Computed values

Formula  Case  Functional  Remark  Result
+2 charge state of the peroxide created when holes self-trap in amorphous InGaZnO4 with its density lowered to 5.53 g/cm³  on atoms within a few Å of an O site at the top of the valence band, originally bonded to Ga at 1.83 Å, Zn at 1.90 Å, Zn at 1.91 Å  HSE06  a learned potential made the glass; not checked against measurements, and a related check on crystals missed; a single hole may be bound too weakly; one site in one model  effective correlation energy U -0.30 eV
near-interface H interstitial in nitrided SiO2/4H-SiC on the polar faces  1.2 Å into the amorphous SiO2 from interface 2, the C face, (000-1), of 4H-SiC against nitrided SiO2, bonded to 1 N at charge +1, bonded to 1 O at charge -1  HSE06  one site in one model; the H stays a proton, with its electrons on the stack's own atoms; its depth differs with its charge; this method missed its lab check  effective correlation energy U (charge 0) -0.55 eV